DFT results

Crystal; Symmetry; Theory; Largest lasting magnetic moment of any d shell in the paramagnetic regime [Bohr magnetons]; Largest equal-time local magnetic moment of any d shell [Bohr magnetons]
MnVSe₃; Pm; PBEsol+DMFT; 3.771; 3.911